First-principles data

formula, space group, system, method, remark, result
AgV(SO4)2, "R-3, rhombohedral", -, r2SCAN+U, has imaginary modes, largest imaginary phonon frequency -21 cm^-1; highest lattice vibrational frequency 1259 cm^-1
BiAuO2, P21/m, at 300 K, r2SCAN+rVV10, -, size of cubic forces relative to harmonic forces in per cent for classical thermal motion 17; percent 4-phonon contribution to τ⁻¹ of heat-carrying phonons 10; Wigner coherence term as a percentage of total κL 4
Cu2CdGeTe3Se, "Cm, monoclinic", -, r2SCAN + SOC, "The undoped crystal's own electrons and holes change the coefficient by 10 μV/K or more up to 10¹⁹ per cm³ at 300 K, up to 10²⁰ at 600 K and up to 10²⁰ at 900 K, and the second set's often at heavier doping and lower temperature too. Those values, of which some even have their sign reversed, hang on the gap, and on giving electrons and holes the same relaxation time. r2SCAN usually makes a gap too narrow. HSE06 gives these bands a gap of 0.52 eV", intrinsic thermopower at 300 K -38 uV/K; intrinsic thermopower at 600 K -45 uV/K; intrinsic thermopower at 900 K -39 uV/K
YTOS, "I4/mmm, tetragonal", for T = 600 K, r2SCAN meta-GGA, -, cutoff frequency for 50% of the phonon heat transport 84 cm^-1; cutoff frequency for 90% of the phonon heat transport 330 cm^-1
LaBiO4, I41/a, electrons, HSE06 + SOC, -, "S (600 K, doping 1e+18 cm⁻³) -496 uV/K; S (600 K, doping 1e+19 cm⁻³) -301 uV/K; S (600 K, doping 1e+20 cm⁻³) -127 uV/K"
KLi3PbO4, "P-1, triclinic", holes, r2SCAN + SOC, "The holes are so heavy that they may hop rather than move in bands, which the calculation assumes", "S (300 K, doping 1e+18 cm⁻³) 767 uV/K; S (300 K, doping 1e+19 cm⁻³) 568 uV/K; S (300 K, doping 1e+20 cm⁻³) 371 uV/K; S (300 K, doping 1e+21 cm⁻³) 178 uV/K"
AgSi2BO6, "C2/c, monoclinic", for T = 300 K, r2SCAN meta-GGA, -, "κL,a 3.8 W m⁻¹ K⁻¹; κ_lat (b axis) 2.4 W m⁻¹ K⁻¹; κL,c 6.0 W m⁻¹ K⁻¹"
Mn3Co20B6, "Fm-3m, cubic", -, DFT (PBEsol), -, majority-spin plasma energy 1.4 eV; EPC constant λ (majority spin) 0.41; transport e-ph coupling strength of majority-spin electrons 0.43; plasma frequency of the minority-spin carriers 1.0 eV; minority-spin DOS at EF 0.62 per eV per atom; minority-spin electron-phonon coupling constant λ 0.63
hafnium indium carbide MAX phase, "P6_3/mmc, hexagonal", -, r2SCAN meta-GGA, -, "Drude plasma frequency in the a direction 4.9 eV; ħω_p,c 2.1 eV"
RbVBP2O8(OH), "P2_1/c, monoclinic", -, r2SCAN+U and HSE06, -, electronic contribution to the dielectric constant 2.61; ε_ion 3.94; optical refractive index 1.62; optical birefringence 0.050; R (below Eg) 0.055; electronic polarizability αe 15.6 Å³ per formula unit
Sr2NbVO6, "I4/m, tetragonal", -, HSE06 hybrid DFT, -, electronic contribution to the dielectric constant 4.89; optical refractive index 2.21; optical birefringence 0.013; R (below Eg) 0.142; electronic polarizability αe 16.8 Å³ per formula unit
Ga5P3Te2S, "Pmm2, orthorhombic", -, r2SCAN meta-GGA, -, electronic contribution to the dielectric constant 9.14; ε_ion 2.77; optical refractive index 3.02; optical birefringence 0.060; R (below Eg) 0.253; electronic polarizability αe 45.3 Å³ per formula unit